DFT results

| compound | symmetry | system | method | result |
|---|---|---|---|---|
| Ba2MgUO6 | Fm-3m | In substituting for Mg, 1 in 4 | DFT (PBEsol) | lattice parameter along the a axis 8.398 Å; average bond length at the dopant site (6 nearest neighbors) 2.117 Å; relative change in volume per atom 2.132 % |
| Sb$_{5}$Se$_{5}$S$_{2}$ | No. 12 | - | DFT (PBEsol) | lattice parameter along the a axis 13.26 Å; unit-cell parameter b 4.116 Å; lattice constant c 11.83 Å; volumetric mass density 5.722 g/cm3; mean nearest-neighbour distance 2.706 Å; lattice angle β of the conventional cell 106.3 deg |
| Pd$_{2}$P | No. 157 | - | DFT (PBEsol) | lattice parameter along the a axis 6.400 Å; lattice constant c 3.549 Å |
| ordered Sn$_{0.4}$Ge$_{0.6}$ | No. 8 | - | DFT (r2SCAN) | lattice parameter along the a axis 7.365 Å; unit-cell parameter b 21.46 Å; lattice constant c 4.253 Å |
| Pd$_{6}$SnBi$_{2}$ | No. 8 | Al-for-Sn substitution, substituted fraction x = 1/4 | DFT (r2SCAN) | lattice parameter along the a axis 5.704 Å; unit-cell parameter b 5.704 Å; lattice constant c 10.97 Å; average bond length at the dopant site (12 nearest neighbors) 2.774 Å; relative change in volume per atom -0.894 % |
| Sc$_{4}$SiAsS$_{2}$ | No. 10 | P-for-As substitution, substituted fraction x = 1/4 | DFT (r2SCAN) | lattice parameter along the a axis 6.544 Å; unit-cell parameter b 3.768 Å; lattice constant c 6.574 Å; average bond length at the dopant site (6 nearest neighbors) 2.632 Å; relative change in volume per atom -0.535 % |
| Ag2 Al1 Co1 F7 | Imma, orthorhombic | substitutional chlorine on the fluorine site (ClF) (next to 2 Co), 1 out of 28 | hybrid DFT (HSE06) | lattice parameter along the a axis 7.463 Å; unit-cell parameter b 10.17 Å; lattice constant c 7.686 Å; average bond length at the dopant site (2 nearest neighbors) 2.445 Å; relative change in volume per atom 1.764 % |
| orthorhombic LaGaO$_{3}$ | No. 62 | Ca-for-La substitution, substituted fraction x = 1/8 | DFT (r2SCAN) | lattice parameter along the a axis 5.477 Å; unit-cell parameter b 7.768 Å; lattice constant c 5.522 Å; average bond length at the dopant site (8 nearest neighbors) 2.592 Å; relative change in volume per atom -0.651 % |